Simulation summary

Within GGA-PBEsol, ZnSnPF (P4/mmm) is found to have an elastic constant C33 of 227.8 GPa, an elastic constant C44 of 16.73 GPa, a Poisson's ratio (Hill average) of 0.333, a longitudinal speed of sound in a polycrystal of 4.423 km/s, a transverse speed of sound in a polycrystal of 2.212 km/s and an elastic Debye temperature of 281.3 K.
GaCu2ScO4 (P-3m1) was studied in GGA-PBE, where its elastic constant C33 equals 397.7 GPa, its elastic constant C44 equals 25.34 GPa, its Poisson's ratio (Hill average) equals 0.341, its longitudinal speed of sound in a polycrystal equals 6.300 km/s, its transverse speed of sound in a polycrystal equals 3.098 km/s and its elastic Debye temperature equals 449.6 K.
AlScYN3 (P3m1) was studied in optB88-vdW, where its elastic constant C33 equals 418.3 GPa and its elastic constant C44 equals 113.2 GPa.
Within r²SCAN, Zr2MgAs3Cl (P4/mmm) is found to have an elastic constant C33 of 195.1 GPa, an elastic constant C44 of 32.37 GPa, a Poisson's ratio (Hill average) of 0.262, a longitudinal speed of sound in a polycrystal of 5.500 km/s, a transverse speed of sound in a polycrystal of 3.125 km/s and an elastic Debye temperature of 368.1 K.
Within GGA-PBEsol, Al2GaN3 (I-4m2) is found to have an elastic constant C33 of 277.1 GPa and an elastic constant C44 of 168.6 GPa.
CdZnSe2 (R3m) was studied in GGA-PBE, where its elastic constant C33 equals 91.03 GPa, its elastic constant C44 equals 17.19 GPa, its Poisson's ratio (Hill average) equals 0.325, its longitudinal speed of sound in a polycrystal equals 3.782 km/s, its transverse speed of sound in a polycrystal equals 1.926 km/s and its elastic Debye temperature equals 215.3 K.
wurtzite aluminium arsenide (P63mc) was studied in DFT-LDA, where its elastic constant C33 equals 154.2 GPa, its elastic constant C44 equals 32.26 GPa, its Poisson's ratio (Hill average) equals 0.276, its Vickers hardness (empirical estimate) equals 6.008 GPa, its longitudinal speed of sound in a polycrystal equals 5.821 km/s and its transverse speed of sound in a polycrystal equals 3.238 km/s. Experimentally, AlAs (F-43m) has a longitudinal speed of sound of 5.7 km/s (approximate, derived from GaAs/AlAs superlattice line frequencies with elastic model, along growth axis, Raman folded acoustic phonons). Experimentally, AlAs (sphalerite, F-43m) has a microindentation hardness of 500 kgf/mm². Experimentally, AlAs (zincblende, F-43m) has a Poisson's ratio of 0.3.
beryllium selenate (I-4) (on the lattice of BeSO4) was studied in r²SCAN, where its elastic constant C33 equals 92.75 GPa, its elastic constant C44 equals 43.01 GPa, its Poisson's ratio (Hill average) equals 0.241, its longitudinal speed of sound in a polycrystal equals 5.011 km/s, its transverse speed of sound in a polycrystal equals 2.928 km/s and its elastic Debye temperature equals 426.7 K.
Al2NP (P-4m2) (on the lattice of Ga2NP) was studied in r²SCAN, where its elastic constant C33 equals 145.4 GPa, its elastic constant C44 equals 86.45 GPa, its Poisson's ratio (Hill average) equals 0.235, its longitudinal speed of sound in a polycrystal equals 8.793 km/s, its transverse speed of sound in a polycrystal equals 5.172 km/s and its elastic Debye temperature equals 686.5 K.
Within PBE+D3(BJ), wurtzite zinc(II) selenide is found to have an elastic constant C33 of 122.6 GPa, an elastic constant C44 of 21.85 GPa, a Poisson's ratio (Hill average) of 0.315, a longitudinal speed of sound in a polycrystal of 4.326 km/s, a transverse speed of sound in a polycrystal of 2.248 km/s and an elastic Debye temperature of 264.5 K. In the lab, ZnSe (F-43m) shows a longitudinal speed of sound of 4.58 km/s and a transverse speed of sound of 2.46 km/s. In the lab, ZnSe (sphalerite, F-43m) shows a Poisson's ratio of 0.28 (CVD material) and a Debye temperature of 278 K (0 K).
Al4GaInSb6 (P3m1) was studied in GGA-PBE, where its elastic constant C33 equals 92.60 GPa and its elastic constant C44 equals 23.71 GPa.
Tl2BrI (P4/mmm) was studied in GGA-PBE, where its elastic constant C33 equals 33.29 GPa and its elastic constant C44 equals 2.46 GPa.
NbSeTe (P63mc) was studied in rev-vdW-DF2, where its elastic constant C33 equals 56.03 GPa, its elastic constant C44 equals 7.32 GPa and its Poisson's ratio (Hill average) equals 0.285.
MgKAs (P4/nmm) was studied in PW91, where its elastic constant C33 equals 37.63 GPa, its elastic constant C44 equals 13.83 GPa, its Poisson's ratio (Hill average) equals 0.221, its longitudinal speed of sound in a polycrystal equals 4.301 km/s, its transverse speed of sound in a polycrystal equals 2.575 km/s and its elastic Debye temperature equals 280.9 K.
Sc2F3Br3 (R3) was studied in PBE+D3(BJ), where its elastic constant C33 equals 18.06 GPa, its elastic constant C44 equals 1.47 GPa and its Poisson's ratio (Hill average) equals 0.336.
Within GGA-PBEsol, Ni4MgS6 (R-3) is found to have an elastic constant C33 of 184.7 GPa, an elastic constant C44 of 38.37 GPa, a Poisson's ratio (Hill average) of 0.362, a longitudinal speed of sound in a polycrystal of 6.030 km/s, a transverse speed of sound in a polycrystal of 2.800 km/s and an elastic Debye temperature of 386.9 K.
Within GGA-PBEsol, lithium bismuthate (R-3c) is found to have an elastic constant C33 of 167.9 GPa, an elastic constant C44 of 79.65 GPa, a Poisson's ratio (Hill average) of 0.264, a longitudinal speed of sound in a polycrystal of 5.253 km/s, a transverse speed of sound in a polycrystal of 2.976 km/s and an elastic Debye temperature of 430.9 K.
Within PBE+D3(BJ), AlBNAs (P-6m2) is found to have an elastic constant C33 of 37.13 GPa and an elastic constant C44 of 8.60 GPa.
Within GGA-PBEsol, ordered Ga0.5Al0.5N (P3m1) is found to have an elastic constant C33 of 383.3 GPa, an elastic constant C44 of 97.57 GPa, a Poisson's ratio (Hill average) of 0.258, a Vickers hardness (empirical estimate) of 17.06 GPa, a longitudinal speed of sound in a polycrystal of 8.552 km/s and a transverse speed of sound in a polycrystal of 4.881 km/s.
Within r²SCAN, SnZrTe (P4/nmm) is found to have an elastic constant C33 of 169.7 GPa, an elastic constant C44 of 54.91 GPa, a Poisson's ratio (Hill average) of 0.232, a longitudinal speed of sound in a polycrystal of 4.652 km/s, a transverse speed of sound in a polycrystal of 2.747 km/s and an elastic Debye temperature of 311.8 K.
Zn2Na2SiSe (P4mm) was studied in GGA-PBEsol, where its elastic constant C33 equals 64.22 GPa and its elastic constant C44 equals 7.58 GPa.
ordered Mg0.5Hg0.5Se (P3m1) was studied in DFT-LDA, where its elastic constant C33 equals 79.54 GPa and its elastic constant C44 equals 11.71 GPa.
Within GFN1-xTB (tight binding), W2MoNbS8 (P-6m2) is found to have an elastic constant C33 of 88.24 GPa and an elastic constant C44 of 7.11 GPa.
Al3P2Sb (P3m1) was studied in GGA-PBE, where its elastic constant C33 equals 139.5 GPa, its elastic constant C44 equals 33.51 GPa, its Poisson's ratio (Hill average) equals 0.258, its Vickers hardness (empirical estimate) equals 5.868 GPa, its longitudinal speed of sound in a polycrystal equals 6.215 km/s and its transverse speed of sound in a polycrystal equals 3.547 km/s.